compound & symmetry & case & functional & remark & result \\
\hline
Ge3PbC4 & Pm, no. 6 & - & r²SCAN & - & volume 15 Å³/atom \\
L21 InPd2Ti & - & - & r²SCAN & - & density of states within about 0.2 eV of the Fermi level 0.800 states/eV per atom; mean Fermi velocity 3.373 10⁵ m/s \\
GaAlSb2S6 & R3m & - & PET-OMAD-S+D3(BJ) (machine-learned potential) & - & volume 20 Å³/atom \\
Zn2Ca2OSe2F2 & I4/mmm, no. 139 & - & r²SCAN & - & calculated band gap 3.1 eV \\
zirconium tin carbide MAX phase & - & - & r²SCAN & - & resistivity from phonons at 300 K (in the basal plane) 14.54 μΩ cm; resistivity from phonons at 300 K (along c) 29.76 μΩ cm; electron-phonon coupling constant λ 0.361; electrons' mean free path at 300 K 8.966 nm \\
Hf2PtPd & P4/mmm & - & optB88-vdW & doubtful: it includes the strain energy of another functional's geometry & energy of formation -0.8 eV/atom \\
Al3In2Sb5 & Imm2, no. 44 & - & TASK & - & calculated smallest direct gap 1.791 eV \\
Li2KF3 & Immm, no. 71 & +1.6% biaxial strain in the (010) plane, other dimensions held & GGA-PBEsol & - & lowest optical phonon at the zone centre (negative if imaginary) 116.0 cm⁻¹ \\
InGaNBi & P3m1 & - & PET-OMAD-S (machine-learned potential) & - & lowest optical phonon at the zone centre (negative if imaginary) 18.46 cm⁻¹ \\
scheelite zirconium orthogermanate & - & -1.5% biaxial strain in the (001) plane & DSH & - & calculated smallest direct gap 7.485 eV \\
Ta3Nb4 & I4/mmm & -0.75% biaxial strain in the (110) plane & HSE & - & volume 18 Å³/atom \\
thallous hexafluorophosphate (TlPF6) & R-3, no. 148 & on the lattice of TlAsF6 & r²SCAN & - & mean distance to the nearest neighbour 1.799 Å; mean distance from the P site to its 6 nearest neighbours 1.620 Å \\
LuCoIrGe2 & I-4m2 & - & vdW-DF2 & - & volume 18 Å³/atom \\
Ir2CaO6 & P-31m, no. 162 & - & r²SCAN & - & density of states within about 0.2 eV of the Fermi level 0.514 states/eV per atom; spin polarisation near the Fermi level -87.69 %; largest spin moment on one atom 1.094 μB \\
Cu2TaTi & P-6m2, no. 187 & - & r²SCAN & doubtful & mean Fermi velocity 2.587 10⁵ m/s \\
RbSr2TlI6 & R3 & - & r²SCAN & - & hole mass (harmonic mean over directions) 2.140 m_e; highest zone-centre vibration of the computed cell 121.6 cm⁻¹ \\